BiSn3Cu2Au2 [P3m1, no. 156] by LDA => theoretical VBM–CBM gap 0.00 eV
In3Pt2 [P-3m1, no. 164] by HSE06 => DOS near EF (about ±0.4 eV) 0.202 states/eV per atom
PtLa8Ge5 [I-4, no. 82], Sb_Ge (site 2 of 2), 1 in 10 by SCAN+rVV10 (remark: doubtful: it includes the strain energy of another functional's geometry) => substitution energy E_sub -0.77 eV
AlMn2 [I4/mmm, no. 139] by r2SCAN => formation energy per atom 0.00 eV atom⁻¹
Ba2PtPdGa6 [R-3m], (11-20) surface, 6.5 Å film by r2SCAN => average nearest-neighbor distance 2.656 Å, film thickness t from the outermost nuclear positions 5.432 Å, shortest interatomic distance d_min 2.426 Å
Zn4Ag [Immm, no. 71], (001) surface plane, 6.8 Å film by r2SCAN => electron work function 4.30 eV
4Hb-TaS2 [P63/mmc], sheet, 2 layers by LDA => DOS near EF (about ±0.2 eV) 0.619 states/eV per atom
Al7P2As5 [Imm2] by LDA => theoretical largest energy gap near the Fermi level 1.267 eV, theoretical occupied-unoccupied gap 1.267 eV
ordered Hf0.5Ti0.5Se1.75Te0.25 [Pm, no. 6] by MACE-MPA-0 (machine-learned potential) (remark: doubtful: it includes the strain energy of another functional's geometry) => formation energy per atom -1.16 eV atom⁻¹
ordered Zr0.5Ti0.5IrCoZn [P-4m2, no. 115], neutral Ti_Ir, 32-atom cell by r2SCAN => maximum atomic displacement in the host lattice 0.214 Å
hexagonal vanadium diboride by WC => DOS near EF (about ±0.4 eV) 0.401 states/eV per atom
PtNi3Nb4Si8 [I-42m, no. 121] by PBEsol => formation energy per atom -0.64 eV atom⁻¹